DFT results

| Crystal | Space group | System | Method | Remark | Result | measured |
|---|---|---|---|---|---|---|
| orthorhombic Mo-Ag compound Mo$_{5}$Ag$_{3}$ | Cmm2, No. 35 | - | EAM (force field) | - | wavenumber of the lowest-lying optical phonon at the Brillouin zone centre (negative if imaginary) 11.69 cm⁻¹ | - |
| MoCo5PtAl | Amm2 | - | EAM (force field) | - | wavenumber of the lowest-lying optical phonon at the Brillouin zone centre (negative if imaginary) 76.81 cm⁻¹ | - |
| BaSiBr6 | Fm-3m | - | PET-MAD-S 1.6 (machine-learned potential) | - | wavenumber of the lowest-lying optical phonon at the Brillouin zone centre (negative if imaginary) -38.20 cm⁻¹ | - |
| rhombohedral Rh-Cu compound Rh$_{3}$Cu$_{2}$ | R$\bar{3}$m, No. 166 | - | DFT-HSE06 | - | wavenumber of the lowest-lying optical phonon at the Brillouin zone centre (negative if imaginary) 80.50 cm⁻¹ | - |
| tetragonal Ti-Co-Ni-Al compound Ti$_{2}$Co$_{5}$NiAl$_{4}$ | I4/mmm, No. 139 | - | DFT-PBEsol | - | wavenumber of the lowest-lying optical phonon at the Brillouin zone centre (negative if imaginary) 139.2 cm⁻¹ | - |
| rhombohedral scandium molybdenum sulfide Sc$_{2}$MoS | R$\bar{3}$m, No. 166 | - | SevenNet-l3i5 (machine-learned potential) | - | wavenumber of the lowest-lying optical phonon at the Brillouin zone centre (negative if imaginary) -81.74 cm⁻¹ | - |
| tetragonal Fe-Pd-Cu compound FePd$_{6}$Cu | P4/mmm, No. 123 | - | EAM (force field) | - | wavenumber of the lowest-lying optical phonon at the Brillouin zone centre (negative if imaginary) 97.11 cm⁻¹ | - |
| tetragonal yttrium scandium silicide YScSi | I4/mmm, No. 139 | - | PET-OMat-S (machine-learned potential) | - | wavenumber of the lowest-lying optical phonon at the Brillouin zone centre (negative if imaginary) 112.2 cm⁻¹ | - |
| GaAl3As4 | R3m | -3% biaxial strain in the (0001) plane | DFT-PBEsol | - | wavenumber of the lowest-lying optical phonon at the Brillouin zone centre (negative if imaginary) 52.66 cm⁻¹; average ε$_{∞}$ 10.24; directionally averaged long-wavelength refractive index 3.201 | Al0.75Ga0.25As (alloy, F-43m): refractive index = 3.08 (film, at 1310 nm, m-line grating coupling) |
| monoclinic Ni-Co-Pt compound Ni$_{5}$Co$_{2}$Pt$_{4}$ | Cm, No. 8 | - | MACE-MPA-0 (machine-learned potential) | - | wavenumber of the lowest-lying optical phonon at the Brillouin zone centre (negative if imaginary) 88.09 cm⁻¹ | - |
| monoclinic Y$_{4}$PSe$_{2}$O | P2/m, No. 10 | - | MACE-MPA-0 (machine-learned potential) | - | wavenumber of the lowest-lying optical phonon at the Brillouin zone centre (negative if imaginary) 69.95 cm⁻¹ | - |
| tetragonal Sc-Zr-Ni compound Sc$_{3}$ZrNi$_{2}$ | P4/mmm, No. 123 | - | DFT-PBEsol | - | wavenumber of the lowest-lying optical phonon at the Brillouin zone centre (negative if imaginary) 86.08 cm⁻¹ | - |
| tetragonal barium gold phosphide BaAuP | I$\bar{4}$m2, No. 119 | - | DFT-r2SCAN | - | wavenumber of the lowest-lying optical phonon at the Brillouin zone centre (negative if imaginary) 43.92 cm⁻¹ | - |
| hexagonal titanium gallium nitride Ti$_{3}$GaN$_{2}$ | P6$_{3}$/mmc, No. 194 | - | DFT-PBEsol | - | wavenumber of the lowest-lying optical phonon at the Brillouin zone centre (negative if imaginary) 83.17 cm⁻¹ | - |
| Sn2Cd2SeTe3 | R-3m | - | PET-OMAD-S (machine-learned potential) | - | wavenumber of the lowest-lying optical phonon at the Brillouin zone centre (negative if imaginary) 24.72 cm⁻¹ | - |
| rhombohedral lead cadmium tin sulfide Pb$_{2}$CdSn$_{2}$S$_{5}$ | R$\bar{3}$m, No. 166 | - | PET-OMat-S (machine-learned potential) | - | wavenumber of the lowest-lying optical phonon at the Brillouin zone centre (negative if imaginary) 29.95 cm⁻¹ | - |
| triclinic Ca-Eu-Mg-Cu compound CaEuMg$_{4}$Cu$_{4}$ | P$\bar{1}$, No. 2 | - | PET-OMat-S (machine-learned potential) | - | wavenumber of the lowest-lying optical phonon at the Brillouin zone centre (negative if imaginary) 53.95 cm⁻¹ | - |
| orthorhombic vanadium palladium silicide VPdSi | Pnma, No. 62 | - | DFT-r2SCAN | doubtful | wavenumber of the lowest-lying optical phonon at the Brillouin zone centre (negative if imaginary) 41.39 cm⁻¹ | - |
| triclinic Pt-Pd-Ni compound Pt$_{4}$PdNi$_{7}$ | P$\bar{1}$, No. 2 | - | EAM (force field) | - | wavenumber of the lowest-lying optical phonon at the Brillouin zone centre (negative if imaginary) 71.71 cm⁻¹ | - |
| trigonal BaIrGeO$_{6}$ | P312, No. 149 | - | MACE-MPA-0 (machine-learned potential) | - | wavenumber of the lowest-lying optical phonon at the Brillouin zone centre (negative if imaginary) 76.39 cm⁻¹ | - |
| hexagonal Ti$_{4}$PbSiC$_{2}$ | P$\bar{6}$m2, No. 187 | - | DFT-PBEsol | - | wavenumber of the lowest-lying optical phonon at the Brillouin zone centre (negative if imaginary) 62.58 cm⁻¹ | - |
| K2PdCu2Cl8 | C2/m | - | DFT-r2SCAN | - | wavenumber of the lowest-lying optical phonon at the Brillouin zone centre (negative if imaginary) -83.64 cm⁻¹ | - |
| monoclinic Ca$_{3}$La$_{6}$BC$_{2}$Pb$_{3}$ | C2/m, No. 12 | - | MACE-MPA-0 (machine-learned potential) | - | wavenumber of the lowest-lying optical phonon at the Brillouin zone centre (negative if imaginary) 25.11 cm⁻¹ | - |
| rhombohedral CdMn$_{3}$Se$_{2}$Te$_{2}$ | R3m, No. 160 | - | MACE-MPA-0 (machine-learned potential) | not the ground state | wavenumber of the lowest-lying optical phonon at the Brillouin zone centre (negative if imaginary) 28.82 cm⁻¹ | - |
| La2Pt5Si2 | P4/mmm | - | PET-OMat-S (machine-learned potential) | - | wavenumber of the lowest-lying optical phonon at the Brillouin zone centre (negative if imaginary) 54.86 cm⁻¹ | - |
| rhombohedral barium tantalum phosphide BaTaP$_{2}$ | R$\bar{3}$m, No. 166 | - | rev-vdW-DF2 | - | wavenumber of the lowest-lying optical phonon at the Brillouin zone centre (negative if imaginary) 73.62 cm⁻¹ | - |
| Ni7Pd2 | P-31m | - | EAM (force field) | - | wavenumber of the lowest-lying optical phonon at the Brillouin zone centre (negative if imaginary) 91.13 cm⁻¹ | - |
| Pt5CdSi | P4/mmm | - | SG4 | - | wavenumber of the lowest-lying optical phonon at the Brillouin zone centre (negative if imaginary) 62.47 cm⁻¹ | - |
| orthorhombic Y-Cu-Al-Ga compound YCuAlGa | Cmc2$_{1}$, No. 36 | - | DFT-PBEsol | - | wavenumber of the lowest-lying optical phonon at the Brillouin zone centre (negative if imaginary) 94.66 cm⁻¹ | - |
| tetragonal Ta-Ti-W compound TaTi$_{4}$W$_{5}$ | P4/mmm, No. 123 | - | PET-MAD-S 1.6 (machine-learned potential) | - | wavenumber of the lowest-lying optical phonon at the Brillouin zone centre (negative if imaginary) 38.08 cm⁻¹ | - |
| tetragonal Sc-Ni-Hg compound Sc$_{3}$Ni$_{2}$Hg | P4/mmm, No. 123 | - | PET-OMat-S (machine-learned potential) | - | wavenumber of the lowest-lying optical phonon at the Brillouin zone centre (negative if imaginary) 63.17 cm⁻¹ | - |
| tetragonal Ta-Co-Al compound TaCo$_{2}$Al$_{5}$ | I4/mmm, No. 139 | - | DFT-PBEsol | - | wavenumber of the lowest-lying optical phonon at the Brillouin zone centre (negative if imaginary) 134.3 cm⁻¹ | - |